formula	symmetry	method	result
C17H16N4	Pc	hybrid DFT (HSE06)	calculated least direct gap 1.86 eV; calculated band gap with spin-orbit coupling 1.80 eV
Na4CeSc3Se8	R-3m	DFT (r2SCAN)	electrons per atom (filled shells, Ce 5d) 1.9; electrons per atom (filled shells, Ce 4f) 1.2; band centre from the valence band top (filled shells, Ce 4f) -0.30 eV; electrons per atom (filled shells, Sc 3d) 1.6; electrons per atom (filled shells, Se 4p) 4.9; band centre from the valence band top (filled shells, Se 4p) -3.29 eV
TiNbZn	C2/m	DFT (r2SCAN)	quadrupole coupling size (Nb) 21.6 MHz; highest NQR line (Nb) 3.42 MHz; field gradient Vzz (Zn) -5.56 ×10²¹ V/m²; field gradient's asymmetry (Zn) 0.02; quadrupole coupling size (Zn) 16.4 MHz; highest NQR line (Zn) 4.92 MHz
ZrFe4Au	F-43m	DFT (r2SCAN)	electrons per atom (filled shells, Zr 4d) 3.3; band centre from the Fermi level (filled shells, Zr 4d) -2.48 eV; electrons per atom (filled shells, Fe 3d) 6.8; band centre from the Fermi level (filled shells, Fe 3d) -2.48 eV; electrons per atom (filled shells, Au 5d) 9.6; band centre from the Fermi level (filled shells, Au 5d) -5.20 eV
Ca2Cu2ThS5	C2/m	DFT (r2SCAN)	nearest neighbours (Cu–S) 2.32 Å; nearest neighbours (Th–S) 2.79 Å; nearest neighbours (Ca–S) 2.82 Å
Ca2LaGa6	P6/mmm	DFT (r2SCAN)	bulk modulus 59 GPa
NdSe2	P4/nmm	DFT (r2SCAN)	plasma frequency 5.14 eV; rms Fermi velocity 13.1 ×10⁵ m/s; resistivity times mean free path 24.5 ×10⁻¹⁶ Ω m²; lowest plasma frequency 0.29 eV; highest plasma frequency 6.29 eV; resistivity times mean free path along best axis 16.4 ×10⁻¹⁶ Ω m²
NaSr3UO6	R-3c	r²SCAN+U	other spins edge below the valence band top 1.44 eV; other spins edge above the conduction band bottom 0.21 eV
VFe4Au	F-43m	DFT (r2SCAN)	plasma frequency 4.05 eV; rms Fermi velocity 3.44 ×10⁵ m/s; resistivity times mean free path 12.5 ×10⁻¹⁶ Ω m²; spin polarisation of current 24 %
YCuSb2	P4/nmm	DFT (r2SCAN)	nearest neighbours (Cu–Sb) 2.66 Å; nearest neighbours (Sb–Sb) 3.01 Å; nearest neighbours (Y–Sb) 3.16 Å
(NH4)2TiF5	Pnma	r²SCAN+U+rVV10	magnetisation 0.089 T
CaCuNpSe3	Cmcm	DFT (r2SCAN)	hole mass (along a) 0.34 m_e; hole mass (along c) 2.2 m_e; hole mass (along b) 2.2 m_e
Cs2U3OsO12	R-3m	hybrid DFT (HSE06)	calculated least direct gap 1.73 eV
BaPd4Ag8	I4/mmm	DFT (r2SCAN)	colour CIELAB (L*) 77; colour CIELAB (a*) 3; colour CIELAB (b*) 4; colour CIELAB (C*) 5
C5H18Cl3N5O3RuS	P2_1	r²SCAN+rVV10	electrons per atom (filled shells, N 2p) 4.0; band centre from the valence band top (filled shells, N 2p) -6.16 eV; electrons per atom (filled shells, H 1s) 0.5; band centre from the valence band top (filled shells, H 1s) -7.19 eV; electrons per atom (filled shells, S 3p) 2.4; band centre from the valence band top (filled shells, S 3p) -6.84 eV
MnPt2Cu5	Pbam	DFT (r2SCAN)	states at the Fermi level 0.27 per eV per atom